DFT results

| crystal | space group | case | functional | remark | result |
|---|---|---|---|---|---|
| amorphous Si3N4 with 4.3 NH2 and 4.3 NH per nm² | - | reaction [C7H5O2]* + MoCl5 → Cl* + [C7H5O2]MoCl4 at a full inhibitor layer of benzoic acid (bound by PhCOOH + NH2* → C7H5O2* + NH3; 4.3 per nm²), 1.16 nm² cell | HSE06-D3(BJ)//r²SCAN+rVV10 | not checked against measurements; from a constrained structure, not a true saddle; its edge-sharing tetrahedra may be unusually reactive; one patch of a glass that a learned potential made; the slab has a lower form | transition-state energy (relative to the separated reactants) 3.66 eV |
| gas-phase ligand exchange between WOCl4 and AlH3 to form WH(O)Cl3 and AlH2Cl | - | - | ωB97M-V//ωB97X-D3(BJ) | not checked against measurements | reaction enthalpy at 298 K -92.7 kJ/mol; Gibbs energy of reaction at 100 °C and 1 bar -104.8 kJ/mol; Gibbs energy of reaction at 200 °C and 1 bar -108.0 kJ/mol; Gibbs energy of reaction at 300 °C and 1 bar -111.3 kJ/mol; Gibbs energy of reaction at 400 °C and 1 bar -114.5 kJ/mol |
| SiH2CH3* → CH3* + SiH2* on Si-terminated IrSi(011) (b < a < c) | - | - | r²SCAN+rVV10//rev-vdW-DF2 | the same calculation in rev-vdW-DF2 missed its lab check | activation barrier from the adsorbed reactant 0.84 eV |
| a-InGaZnO4 surface, no adsorbates | - | etch step CHF3(g) → CHF2 (on 1 O) + F (on 1 Ga) (CHF3 breaking its C-F bond), 1.16 nm^2 surface supercell | HSE06-D3(BJ)//r²SCAN+rVV10 | not checked against measurements; one patch of a glass that a learned potential made | adsorption energy before reaction (negative if bound) -0.62 eV; reaction energy (from the separated reactants to the product) -1.86 eV |
| W native oxide, modeled as a-WO3 with 4.1 OH/nm² | - | reaction MoCl5 → MoCl4* + Cl* at a full inhibitor layer of butylphosphonic acid (bound by BuPO3H2 + OH* → PC4H10O3* + H2O; 1.4 per nm²), less one molecule per cell,, simulation cell cross-section 1.46 nm² | r²SCAN+rVV10 | not checked against measurements; one patch of a glass that a learned potential made | reaction energy (from the separated reactants to the adsorbed products) -1.04 eV |
| ZrO2 | Pca21 | interstitial Mn | G0W0@r²SCAN + r²SCAN relaxation energies | a lower state may be missing; less sure for a partly filled d or f shell; the carriers may be the host's own; a charge may not be stable; the host's gap may be too narrow; not converged with the cell's size; not checked against measurements | transition level above valence band (-2/-3) 5.14 eV |
| bare MgO(100) | - | Si atom (bonded to 3 C and Cl) of intact adsorbed SiMe3Cl, coverage 0.71 per nm² | PBEsol ΔSCF on r²SCAN+rVV10 geometries | not checked against measurements; at best metastable, as a reacted form is lower | core-level Si 2p3/2 binding-energy shift (relative to Si bonded to 3 C and Cl in gaseous SiMe3Cl) -0.52 eV |
| the Σ35 (513)[11-2] symmetric tilt grain boundary in rock-salt HfN | - | - | DFT-PBEsol | not checked against measurements | grain boundary energy 2.244 J/m² |
| beta-Ga2O3 | C2/m | Ga-site Nb, charge +2, on the Ga site with 6 O at 1.94 to 2.07 Å, atom: O with 1 Nb at 1.90 Å and 2 Ga at 1.91 to 2.09 Å, 1.9 Å from the defect | HSE06 ΔSCF on r²SCAN geometries | such values missed their lab check | core-level O 1s binding-energy shift (relative to the same site in the perfect crystal) 1.57 eV; core-level O 1s binding-energy shift (relative to the mean over O's sites in the perfect crystal) 1.34 eV |
| bare Mo(110) surface | - | reaction Hf(NEtMe)4 → C12H31HfN4* + H* (by C-H scission; Hf(NEtMe)4 = tetrakis(ethylmethylamido)hafnium), simulation cell cross-section 1.12 nm² | rev-vdW-DF2//r²SCAN+rVV10 | not checked against measurements | reaction energy (from the separated reactants to the adsorbed products) -3.65 eV |
| Sn on Se's site in free-standing monolayer InSe | - | - | DFT-HSE06 | such sites, shapes and spins missed their lab check | net spin moment (charge 0) 0.0 μB; distance from the Sn atom to its nearest neighbour, Se (charge 0) 2.73 Å; Bader charge of the Sn atom (charge 0) 0.04 e; net spin moment (charge -1) 1 μB; distance from the Sn atom to its nearest neighbour, In (charge -1) 2.75 Å; Bader charge of the Sn atom (charge -1) -0.12 e |
| an O vacancy near the interface of orthorhombic Hf0.5Zr0.5O2(100) on amorphous Al2O3 | - | 0.0 Å into the amorphous Al2O3 from interface 1, total charge 0, reaction: among the atoms of the O vacancy + H2, a step that breaks Al-H and Al-H and forms Zr-H and Hf-H | HISS | one path at one site in one model; a more direct path may be much lower; a higher saddle may be missing; more than one step, with one saddle converged; the products have a lower arrangement; not checked against measurements | reverse barrier 1.01 eV |
| cleavage of bromine from surface-bound SiBr3Cl, with SiBr2Cl and Br both staying adsorbed, on NbSi2(10-12) terminated by silicon | - | - | r²SCAN+rVV10//rev-vdW-DF2 | not checked against measurements | reaction energy (each species adsorbed separately) -1.43 eV |
| slab model of the orthorhombic Pca21 HfO2 (101) surface (free-standing, 8 cation layers) | - | polar axis along c, 1 O replaced by NH on each surface per 36 Å² cell | HSE06 on r²SCAN+rVV10 geometries | this method missed its lab check; it may have no barrier to the lower form; sensitive to the arrangement of H; only metastable; the k-mesh can miss a band edge | ionisation energy (from the bulk band edge, polarization's positive face) 5.97 eV; ionisation energy (from the bulk band edge, polarization's negative face) 7.92 eV |
| gaseous BMe2(OtBu) | - | name: (tert-butoxy)dimethylborane | ωB97M-V without VV10//ωB97X-D3(BJ) | not checked against measurements | mean static electronic polarizability 14.1 Å³ |
| slab model of the orthorhombic Pca21 Hf0.5Zr0.5O2 (001) surface (free-standing, 6 cation layers) | - | polar c axis, alternating Hf and Zr planes, 2 O per 26 Å² cell on each surface replaced by 2 F apiece, surfaces labeled by the as-cut polarization | r²SCAN+rVV10 | not checked against measurements; the film left that phase as it relaxed, and what it became depends on the search | change from the bulk in the spacing between cation layers 1 and 2 (counted from the polarization's positive face) 11.4 %; change from the bulk in the spacing between cation layers 2 and 3 (counted from the polarization's positive face) -8.1 %; change from the bulk in the spacing between cation layers 3 and 4 (counted from the polarization's positive face) 11.6 %; change from the bulk in the spacing between cation layers 4 and 5 (counted from the polarization's positive face) -8.1 %; change from the bulk in the spacing between cation layers 5 and 6 (counted from the polarization's positive face) 11.4 % |
| Si | - | Fe substitutional, charge +1, spin 3/2, about Cs symmetry, nucleus: Si with 3 Si at 2.35 Å and 1 Fe at 2.43 Å, 2.43 Å from the atom with the most spin | r²SCAN on HSE06 geometries | not fully relaxed; another electronic state than HSE06's; may be spin-contaminated; sensitive to the k-mesh; rough, as it's sensitive to the k-mesh; the isotropic part lacks core polarization | isotropic ²⁹Si hyperfine coupling a 9.56 MHz; axial ²⁹Si hyperfine coupling b (A∥ = a + 2b) 1.88 MHz |
| polar orthorhombic (Pca21) ZrO2 with Ti on 12.5% of the cation sites | - | stress-free, one quasi-random Zr28Ti4O64 cell | DFT-r2SCAN | - | mean static permittivity (at fixed strain) 33.4; static permittivity along the long axis a (at fixed strain) 24.5; static permittivity along b (at fixed strain) 36.6; static permittivity along the polar axis c (at fixed strain) 39.3 |
| near-interface trivalent silicon (two N back bonds, one O back bond), Si4O5N2 on Si(001) | - | 4.1 Å into the amorphous Si4O5N2 from interface 1, total charge 0, reaction: Si-H + HF → Si-F + H2 | r²SCAN+rVV10 | one path at one site in one model; an end point may not be fully relaxed; not checked against measurements | energy of the initial state relative to the neutral passivated site alone and HF in the gas -0.54 eV; reaction energy from separated reactants to separated products -1.36 eV |
| bare TiN(100) surface | - | bis(ethylcyclopentadienyl)ruthenium adsorbed on a full inhibitor layer of 1,2,4-triazole (bound by triazole → C2H2N3* + ½ H2; 5.6 per nm²), less one molecule per cell,, simulation cell cross-section 1.78 nm² | transition-state theory on optB88-vdW//r²SCAN+rVV10 | not checked against measurements; with estimated vibrations | Arrhenius activation energy of molecular desorption (250 °C) 1.05 eV; log10 of the rate constant of molecular desorption in s⁻¹ (150 °C) 5.7; log10 of the rate constant of molecular desorption in s⁻¹ (250 °C) 8.1; log10 of the rate constant of molecular desorption in s⁻¹ (350 °C) 9.7 |
| amorphous TiO2 with 4.1 OH/nm² | - | reaction [C2H5O]* + MoO2Cl2 → Cl* + [C2H5O]MoO2Cl at a full inhibitor layer of ethanol (bound by EtOH + OH* → C2H5O* + H2O; 4.1 per nm²), less one molecule per cell,, 10 Pa gas pressure, 1.46 nm² cell | transition-state theory on r²SCAN+rVV10 | not checked against measurements; in the adsorbed product the ligand only bridges to the surface; no saddle was found; one patch of a glass that a learned potential made; the products lie above the transition state; with estimated vibrations | log10 of the net rate per site in s⁻¹, ignoring competing reactions (250 °C) 4.1; log10 of the net rate per site in s⁻¹, ignoring competing reactions (400 °C) 4.1; log10 of the net rate per site in s⁻¹, ignoring competing reactions (550 °C) 4.1 |
| the reaction SiClF* → SiCl* + F* on Si-terminated C54-TiSi2(111) | - | - | rev-vdW-DF2 | this method missed its lab check | activation barrier from the adsorbed reactant 0.85 eV |
| Al0.75Sc0.25N with 8.33% cation-site Gd doping in the layered-hexagonal (h-BN-type) phase, layers held planar | - | fully relaxed, single Al32Sc12Gd4N48 SQS | DFT-PBEsol | not checked against measurements | energy relative to the wurtzite phase 100.4 meV per formula unit |
| the gas-phase reaction AlMe2(OMe) → AlHMe2 + HCHO | - | - | CCSD(T)//PBE0-D3(BJ) | not checked against measurements | reaction enthalpy at 298 K 224.9 kJ/mol |